We ran DD-r2SCANH on a magnesium-for-nickel substitution in ilmenite NiTiO3 (substitution level 1/8) (remark: not the ground state) and found that its calculated largest spacing between adjacent energy levels near the Fermi level is 3.684 eV, its calculated HOMO-LUMO gap is 3.684 eV, its total spin moment per cell is 14 μB and its maximum spin magnetic moment on a single atom is 1.721 μB.